Simulation summary

low-density amorphous InGaZnO4 (5.24 g/cm³), O atom (bonded to 2 Ga and 1 Zn; 2.71 Å from the defect) at an O vacancy holding two H (charge +2; as one H on metal and a hydroxyl; the missing O was bonded to 2 Ga and 1 Zn; nearest metals Ga at 1.7 Å, Ga at 1.9 Å, In at 4.0 Å, Ga at 4.0 Å and Zn at 4.2 Å)
functional: DFT-r2SCAN
remark: such values missed their lab check; a learned potential made the glass
NQCC C_Q for ¹⁷O: 4.64 MHz
ηQ: 0.80